Calculated properties

r2SCAN+D3(BJ) run on LaAgAl3 (I4mm), Sn substituting for Al (5-fold site), 1 in 27 (remark: doubtful) finished: energy of substitution = 0.01 eV
DFT-PBEsol run on shandite Co₃S₂Sn₂, germanium dopant on a tin site (Ge_Sn) (6-fold site), site fraction 1/8 finished: energy of substitution = 0.43 eV
DFT-PBEsol run on GeC (Cm), In substituting for Ge (site 5 of 5), 1 in 15 (remark: doubtful: it relaxed to a cell whose proportions differ from the given one's by over 8%) finished: energy of substitution = 2.38 eV
PET-OMAD-S (machine-learned potential) run on trigonal TiW₂ (No. 164), zirconium dopant on a titanium site (Zr_Ti), site fraction 1/9 finished: energy of substitution = 0.72 eV
SevenNet-0 (machine-learned potential) run on tetragonal C₂TiV (No. 123), scandium dopant on a titanium site (Sc_Ti), site fraction 1/8 finished: energy of substitution = 1.47 eV
DFT-PBEsol run on tetragonal ordered LiCl₀.₅Br₀.₅ (No. 123), lead dopant on a lithium site (Pb_Li) (next to 2 Br and 4 Cl), site fraction 1/16 (remark: doubtful: it includes the strain energy of another functional's geometry) finished: energy of substitution = 4.36 eV
SevenNet-l3i5 (machine-learned potential) run on orthorhombic AlNaSTe (No. 25), antimony dopant on a tellurium site (Sb_Te), site fraction 1/8 finished: energy of substitution = 0.76 eV
DFT-PBEsol run on tetragonal tricobalt tetrasulfide (No. 141), gallium dopant on a cobalt site (Ga_Co) (4-fold site), site fraction 1/12 (remark: doubtful: it includes the strain energy of another functional's geometry) finished: energy of substitution = 0.15 eV
DFT (r2SCAN) run on monoclinic S₅Se₃Sn₂Zr₂ (No. 8), phosphorus dopant on a sulfur site (P_S) (site 2 of 3), site fraction 1/10 finished: energy of substitution = 2.58 eV
DFT-PBE run on hexagonal SeTeW (No. 186), molybdenum dopant on a tungsten site (Mo_W), -1.5% (0001) epitaxial strain, dopant fraction 1/8 (remark: doubtful: it includes the strain energy of another functional's geometry) finished: energy of substitution = -0.41 eV
DFT (r2SCAN) run on C15 HfW₂, vanadium dopant on a tungsten site, site fraction 1/16 finished: energy of substitution = 0.01 eV
MACE-MPA-0 (machine-learned potential) run on AlB2-type MgB2 (P6/mmm), Fe substituting for Mg, 1 in 8 finished: energy of substitution = 0.12 eV
PET-MAD-S 1.6 (machine-learned potential) run on tetragonal As₂Li₂Mg₃S (No. 123), phosphorus dopant on a sulfur site (P_S), site fraction 1/4 finished: energy of substitution = 2.13 eV
MACE-MPA-0 (machine-learned potential) run on orthorhombic O₆Si₂Ti (No. 21), gallium dopant on a titanium site (Ga_Ti), site fraction 1/4 finished: energy of substitution = 5.45 eV
DFT-PBEsol run on tetragonal Cu₄KS₃ (No. 123), selenium dopant on a sulfur site (Se_S) (4-fold site), site fraction 1/12 finished: energy of substitution = 0.29 eV
PET-OMat-S (machine-learned potential) run on trigonal Pb₃S₂Te (No. 164), chlorine dopant on a tellurium site (Cl_Te), site fraction 1/4 finished: energy of substitution = -1.01 eV
LAK run on cubic Co₄NbTi (No. 216), gold dopant on a cobalt site (Au_Co), site fraction 1/16 (remark: doubtful: it includes the strain energy of another functional's geometry) finished: energy of substitution = 0.47 eV
PET-OMat-S+D3(BJ) (machine-learned potential) run on CdZnO2 (P3m1), Al substituting for Zn, under -2.4% of biaxial strain in the (0001) plane (on the ordered crystal's own axes), 1 in 9 finished: energy of substitution = -3.73 eV
PET-MAD-S 1.6 (machine-learned potential) run on tetragonal InN₄ScY₂ (No. 119), silicon dopant on an indium site (Si_In), site fraction 1/4 finished: energy of substitution = -0.34 eV
MS2 run on rhombohedral ordered RuGe₀.₂₅Si₀.₇₅ (No. 146), iridium dopant on a ruthenium site (Ir_Ru) (next to 1 Ge, 6 Ru and 6 Si), site fraction 1/16 (remark: doubtful: it includes the strain energy of another functional's geometry) finished: energy of substitution = 0.35 eV
DFT-PBEsol run on orthorhombic AlAs₃BGa (No. 20), mercury dopant on a boron site (Hg_B), site fraction 1/4 (remark: doubtful: it includes the strain energy of another functional's geometry) finished: energy of substitution = 0.90 eV
DFT (LDA) run on tungsten disulphide, bromine dopant on a sulfur site (Br_S) in a sheet, site fraction 1/24 (remark: doubtful: it includes the strain energy of another functional's geometry) finished: energy of substitution = 2.02 eV
DFT (r2SCAN) run on CaZn2Sb2 (P-3m1), Bi substituting for Ca, 1 in 6 (remark: doubtful: it includes the strain energy of another functional's geometry) finished: energy of substitution = 3.60 eV
MACE-MPA-0 (machine-learned potential) run on orthorhombic AlGa₂N₃ (No. 71), zirconium dopant on a gallium site (Zr_Ga), site fraction 1/10 finished: energy of substitution = -2.17 eV